DFT results

## Au₆Cu [P4/mmm], neutral Au vacancy (VAu) (8-fold site), 28-atom simulation cell, Cu-rich chemical potentials
PBEsol results
defect formation energy: 1.2 eV